Computed values

MnAlW2O8 (space group Pc) by r2SCAN+U → cell volume per atom 10.7 Å³/atom
CdPd2(PO4)2 (space group Fddd) by r2SCAN → cell volume per atom 12.0 Å³/atom
Cs2Y2PaS6 (space group C2/m) by r2SCAN+rVV10 → cell volume per atom 31.4 Å³/atom
Mg2Cu3Si (space group R-3m) by r2SCAN → cell volume per atom 14.0 Å³/atom